Simulation summary

Calculations on zirconium-doped, cation-deficient Al<sub>0.75</sub>Sc<sub>0.25</sub>N, hexagonal BN-like polymorph with planarity enforced, 6.25% dopant and 2.08% compensating vacancies on cation sites (pinned to the wurtzite polymorph's (0001) surface mesh, biaxial in-plane strain of -1%, cation disorder from a single Al<sub>32</sub>Sc<sub>12</sub>Zr<sub>3</sub>N<sub>48</sub> SQS) with LDA (remark: not checked against measurements) yield a ΔE relative to the wurtzite film of 212.1 meV per formula unit.